Calculated properties

With DFT-r2SCAN, we obtain for PdPt8Cu2 (space group C2/m) an orbital-resolved DOS at EF for Pd 4d (eV⁻¹ per Pd atom) of 1.17, an orbital-resolved DOS at EF for Pt 5d (eV⁻¹ per Pt atom) of 1.23 and an orbital-resolved DOS at EF for Cu 3d (eV⁻¹ per Cu atom) of 0.37.

Calculations on SrCaPtGa (space group Amm2) with DFT-r2SCAN yield an orbital-resolved DOS at EF for Sr 4d (eV⁻¹ per Sr atom) of 0.47, an orbital-resolved DOS at EF for Ca 3d (eV⁻¹ per Ca atom) of 0.39, an orbital-resolved DOS at EF for Pt 5d (eV⁻¹ per Pt atom) of 0.22, an orbital-resolved DOS at EF for Ga 4s (eV⁻¹ per Ga atom) of 0.038 and an orbital-resolved DOS at EF for Ga 4p (eV⁻¹ per Ga atom) of 0.72.

With DFT-r2SCAN, we obtain for Mn2Pt9As (space group P4/mmm) an orbital-resolved DOS at EF for Mn 3d (eV⁻¹ per Mn atom) of 0.18, an orbital-resolved DOS at EF for Pt 5d (eV⁻¹ per Pt atom) of 0.72, an orbital-resolved DOS at EF for As 4s (eV⁻¹ per As atom) of 0.016 and an orbital-resolved DOS at EF for As 4p (eV⁻¹ per As atom) of 0.22.

Calculations on EuAgP (space group P6_3/mmc) with DFT-r2SCAN yield an orbital-resolved DOS at EF for Eu 5d (eV⁻¹ per Eu atom) of 0.17, an orbital-resolved DOS at EF for Eu 4f (eV⁻¹ per Eu atom) of 0.13, an orbital-resolved DOS at EF for Ag 4d (eV⁻¹ per Ag atom) of 0.015 and an orbital-resolved DOS at EF for P 3p (eV⁻¹ per P atom) of 0.041.

Calculations on AgPtSbO6 (space group P-31c) with DFT-r2SCAN yield an orbital-resolved DOS at EF for Ag 4d (eV⁻¹ per Ag atom) of 0.64, an orbital-resolved DOS at EF for Pt 5d (eV⁻¹ per Pt atom) of 0.42, an orbital-resolved DOS at EF for Sb 5s (eV⁻¹ per Sb atom) of 0.006, an orbital-resolved DOS at EF for Sb 5p (eV⁻¹ per Sb atom) of 0.023 and an orbital-resolved DOS at EF for O 2p (eV⁻¹ per O atom) of 0.25.

Calculations on YMg4Al2 (space group Cmmm) with DFT-r2SCAN yield an orbital-resolved DOS at EF for Y 4d (eV⁻¹ per Y atom) of 0.76 and an orbital-resolved DOS at EF for Al 3p (eV⁻¹ per Al atom) of 0.36.

With DFT-r2SCAN, we obtain for YPt7P2 (space group I4/mmm) an orbital-resolved DOS at EF for Y 4d (eV⁻¹ per Y atom) of 0.11, an orbital-resolved DOS at EF for Pt 5d (eV⁻¹ per Pt atom) of 0.29 and an orbital-resolved DOS at EF for P 3p (eV⁻¹ per P atom) of 0.32.

Calculations on Ca2Pt2Ga (space group Immm) with DFT-r2SCAN yield an orbital-resolved DOS at EF for Ca 3d (eV⁻¹ per Ca atom) of 0.21, an orbital-resolved DOS at EF for Pt 5d (eV⁻¹ per Pt atom) of 0.18, an orbital-resolved DOS at EF for Ga 4s (eV⁻¹ per Ga atom) of 0.048 and an orbital-resolved DOS at EF for Ga 4p (eV⁻¹ per Ga atom) of 0.75.

Calculations on BaZrSb2 (space group R-3m) with r2SCAN+rVV10 yield an orbital-resolved DOS at EF for Ba 5d (eV⁻¹ per Ba atom) of 0.17, an orbital-resolved DOS at EF for Zr 4d (eV⁻¹ per Zr atom) of 0.28, an orbital-resolved DOS at EF for Sb 5s (eV⁻¹ per Sb atom) of 0.002 and an orbital-resolved DOS at EF for Sb 5p (eV⁻¹ per Sb atom) of 0.14.

Calculations on LaZrSb3 (space group Pbcm) with r2SCAN+rVV10 yield an orbital-resolved DOS at EF for La 5d (eV⁻¹ per La atom) of 0.28, an orbital-resolved DOS at EF for La 4f (eV⁻¹ per La atom) of 0.068, an orbital-resolved DOS at EF for Zr 4d (eV⁻¹ per Zr atom) of 0.74, an orbital-resolved DOS at EF for Sb 5s (eV⁻¹ per Sb atom) of 0.026 and an orbital-resolved DOS at EF for Sb 5p (eV⁻¹ per Sb atom) of 0.29.

With DFT-r2SCAN, we obtain for FeRuRh2 (space group I4/mmm) an orbital-resolved DOS at EF for Fe 3d (eV⁻¹ per Fe atom) of 0.66, an orbital-resolved DOS at EF for Ru 4d (eV⁻¹ per Ru atom) of 1.23 and an orbital-resolved DOS at EF for Rh 4d (eV⁻¹ per Rh atom) of 0.75.

Calculations on Na3AgU2S6 (space group C2/m) with DFT-r2SCAN yield an orbital-resolved DOS at EF for Ag 4d (eV⁻¹ per Ag atom) of 0.003, an orbital-resolved DOS at EF for U 6d (eV⁻¹ per U atom) of 0.056, an orbital-resolved DOS at EF for U 5f (eV⁻¹ per U atom) of 0.70 and an orbital-resolved DOS at EF for S 3p (eV⁻¹ per S atom) of 0.032.

With DFT-r2SCAN, we obtain for Sr4Sn2N (space group I4_1/amd) an orbital-resolved DOS at EF for Sr 4d (eV⁻¹ per Sr atom) of 0.23, an orbital-resolved DOS at EF for Sn 5s (eV⁻¹ per Sn atom) of 0.066, an orbital-resolved DOS at EF for Sn 5p (eV⁻¹ per Sn atom) of 0.56 and an orbital-resolved DOS at EF for N 2p (eV⁻¹ per N atom) of 0.074.

With r2SCAN+rVV10, we obtain for Cs2Cu2CrTe4 (space group C2/m) an orbital-resolved DOS at EF for Cu 3d (eV⁻¹ per Cu atom) of 0.28, an orbital-resolved DOS at EF for Cr 3d (eV⁻¹ per Cr atom) of 0.071, an orbital-resolved DOS at EF for Te 5s (eV⁻¹ per Te atom) of 0.004 and an orbital-resolved DOS at EF for Te 5p (eV⁻¹ per Te atom) of 0.47.

Calculations on Ti2AuZn3 (space group Fmmm) with DFT-r2SCAN yield an orbital-resolved DOS at EF for Ti 3d (eV⁻¹ per Ti atom) of 0.97, an orbital-resolved DOS at EF for Au 5d (eV⁻¹ per Au atom) of 0.081 and an orbital-resolved DOS at EF for Zn 3d (eV⁻¹ per Zn atom) of 0.012.

With DFT-r2SCAN, we obtain for Ba6PdAgAu2 (space group R3) an orbital-resolved DOS at EF for Ba 5d (eV⁻¹ per Ba atom) of 0.68, an orbital-resolved DOS at EF for Pd 4d (eV⁻¹ per Pd atom) of 0.046, an orbital-resolved DOS at EF for Ag 4d (eV⁻¹ per Ag atom) of 0.015 and an orbital-resolved DOS at EF for Au 5d (eV⁻¹ per Au atom) of 0.021.

Calculations on CoPd5Cu2 (space group I4/mmm) with DFT-r2SCAN yield an orbital-resolved DOS at EF for Co 3d (eV⁻¹ per Co atom) of 0.46, an orbital-resolved DOS at EF for Pd 4d (eV⁻¹ per Pd atom) of 0.59 and an orbital-resolved DOS at EF for Cu 3d (eV⁻¹ per Cu atom) of 0.13.

With DFT-r2SCAN, we obtain for Ca3Hf2ZrP6 (space group C2/m) an orbital-resolved DOS at EF for Ca 3d (eV⁻¹ per Ca atom) of 0.071, an orbital-resolved DOS at EF for Hf 5d (eV⁻¹ per Hf atom) of 0.13, an orbital-resolved DOS at EF for Zr 4d (eV⁻¹ per Zr atom) of 0.17 and an orbital-resolved DOS at EF for P 3p (eV⁻¹ per P atom) of 0.093.

With DFT-r2SCAN, we obtain for ZrWB2 (space group Amm2) an orbital-resolved DOS at EF for Zr 4d (eV⁻¹ per Zr atom) of 0.27, an orbital-resolved DOS at EF for W 5d (eV⁻¹ per W atom) of 0.32 and an orbital-resolved DOS at EF for B 2p (eV⁻¹ per B atom) of 0.045.

With DFT-r2SCAN, we obtain for Sr2Pd3Sn2 (space group C2/m) an orbital-resolved DOS at EF for Sr 4d (eV⁻¹ per Sr atom) of 0.21, an orbital-resolved DOS at EF for Pd 4d (eV⁻¹ per Pd atom) of 0.17, an orbital-resolved DOS at EF for Sn 5s (eV⁻¹ per Sn atom) of 0.016 and an orbital-resolved DOS at EF for Sn 5p (eV⁻¹ per Sn atom) of 0.45.

With DFT-r2SCAN, we obtain for Zr8Sn2C3N3 (space group P-3m1) an orbital-resolved DOS at EF for Zr 4d (eV⁻¹ per Zr atom) of 0.41, an orbital-resolved DOS at EF for Sn 5s (eV⁻¹ per Sn atom) of 0.027, an orbital-resolved DOS at EF for Sn 5p (eV⁻¹ per Sn atom) of 0.19, an orbital-resolved DOS at EF for C 2p (eV⁻¹ per C atom) of 0.077 and an orbital-resolved DOS at EF for N 2p (eV⁻¹ per N atom) of 0.092.

Calculations on Sr4Cu3Ag (space group Pmm2) with DFT-r2SCAN yield an orbital-resolved DOS at EF for Sr 4d (eV⁻¹ per Sr atom) of 0.68, an orbital-resolved DOS at EF for Cu 3d (eV⁻¹ per Cu atom) of 0.058 and an orbital-resolved DOS at EF for Ag 4d (eV⁻¹ per Ag atom) of 0.034.

Calculations on Y3ScRh (space group C2/m) with DFT-r2SCAN yield an orbital-resolved DOS at EF for Y 4d (eV⁻¹ per Y atom) of 0.99, an orbital-resolved DOS at EF for Sc 3d (eV⁻¹ per Sc atom) of 1.11 and an orbital-resolved DOS at EF for Rh 4d (eV⁻¹ per Rh atom) of 0.12.

Calculations on TaAuAl (space group P4/nmm) with DFT-r2SCAN yield an orbital-resolved DOS at EF for Ta 5d (eV⁻¹ per Ta atom) of 0.66, an orbital-resolved DOS at EF for Au 5d (eV⁻¹ per Au atom) of 0.10 and an orbital-resolved DOS at EF for Al 3p (eV⁻¹ per Al atom) of 0.33.